First-principles data

| Compound | Case | Method | Remark | log10 of the net turnover frequency in s⁻¹ at 150 °C, neglecting competing reactions | log10 of the net turnover frequency in s⁻¹ at 250 °C, neglecting competing reactions | log10 of the net turnover frequency in s⁻¹ at 350 °C, neglecting competing reactions | log10 of the net turnover frequency in s⁻¹ at 450 °C, neglecting competing reactions |
|---|---|---|---|---|---|---|---|
| methylated amorphous SiO2 (a model of SiOCH), with 2.8 Si-CH3 and 1.4 OH per nm² | reaction O-H* + HfI4 → O-HfI3* + HI, 1.45 nm² cell, gas at 10 Pa | transition-state theory on rev-vdW-DF2//r2SCAN+rVV10 | this method missed its lab check on sticking probabilities; one patch of a glass that a learned potential made; the slab may have a lower form | 2.9 | 2.0 | 1.5 | 1.1 |